We ran HSE on MgRu2ZnGa2 (P-3m1) (remark: without LO-TO splitting) and found that its highest-frequency Γ mode without LO–TO splitting is 330 cm⁻¹. We ran GW (G₀W₀@r²SCAN) on ZnAlAsSe (R3m) and found that its calculated min. direct gap is 2.691 eV. When Si<sub>2</sub>CN<sub>4</sub> (Aea2) (uniaxial strain ∥ [100]: -2.4%) is calculated with HSE, the calculated min. direct gap is 5.825 eV, the strain-induced change in total energy is 3.589 meV per atom and the uniaxial stress (tension positive) is -3.594 GPa. Experiment gives unstrained Ca3N2 (α, anti-bixbyite, Ia-3) a band gap of 1.55 eV. We ran GW (G₀W₀@r²SCAN) on calcium nitride (Ca<sub>3</sub>N<sub>2</sub>) (P-3m1) (ε<sub>biax</sub> = +2.4% in the (10-10) plane, all other strains zero) and found that its calculated energy band gap is 2.41 eV. When CaSb<sub>2</sub>ZrO<sub>6</sub> (R3) is calculated with GGA-PBEsol, the ρ<sub>calc</sub> is 4.922 g/cm3, the average nearest-neighbor distance is 2.046 angstrom, the a-axis lattice constant is 5.989 angstrom, the c lattice constant is 15.34 angstrom and the Zr-site bond length averaged over the 6 nearest neighbours is 2.123 angstrom. When CaYPS (R3m) is calculated with revPBE0, the calculated min. direct gap is 2.712 eV. When lanthanum rhodium phosphide (LaRh<sub>2</sub>P<sub>2</sub>) (I4/mmm) is calculated with GGA-PBEsol, the bulk modulus K is 105 GPa. When fluorite-type PtAl<sub>2</sub> (Fm-3m) (uniaxial strain ∥ [001]: -1.2%) is calculated with HSE, the lowest zone-centre optic mode frequency (negative when imaginary) is 237.2 cm⁻¹. We ran HSE on BaLaIn<sub>4</sub> intermetallic (P6/mmm) (remark: doubtful: it relaxed to a cell whose proportions differ from the given one's by over 8%) and found that its average volume per atom is 32.3 Å^3/atom. Measurements on CdSe (P63mc) find a thermal conductivity of 6.2 W/(m K) (wurtzite, single crystal), a thermal conductivity of 6.2 W/(m K) (hexagonal, point group 6mm, single crystal, in the basal plane, 293 K) and a thermal conductivity of 6.9 W/(m K) (hexagonal, single crystal, along c, undoped). When wurtzite CdSe (P6<sub>3</sub>mc) is calculated with GGA-PBEsol, the Tr(κ<sub>L</sub>)/3 at room temperature is 7.878 W/(m·K), the basal-plane (⊥ c) lattice thermal conductivity at room temperature is 7.650 W/(m·K), the c-axis κ<sub>lat</sub> at room temperature is 8.332 W/(m·K) and the average κ<sub>L</sub> at room temperature (isotopically pure) is 8.091 W/(m·K). We ran GGA-PBEsol on In4PSb3 (P3m1) (on the lattice of In4AsSb3) and found that its electronic DOS in a window of about ±0.2 eV centered on the Fermi energy is 0.059 states/eV per atom. When Sc<sub>3</sub>CuAl<sub>2</sub> intermetallic (P4/mmm) is calculated with r²SCAN+rVV10, the calculated energy band gap is 0.00 eV.